First-principles data

According to optB86b-vdW, triclinic SeOCl₄Br₂ (P1) has a calculated band gap of 2.03 eV.

According to HSE06, AuReO4 (I41/a) has a calculated band gap of 2.49 eV.

According to HSE06, K2NiF4-type MnRb₂F₄ has a calculated band gap of 4.89 eV.

At the r²SCAN+rVV10 level, rhombohedral Cu₂SeS₃ (R3̄) shows a calculated band gap of 0.00 eV.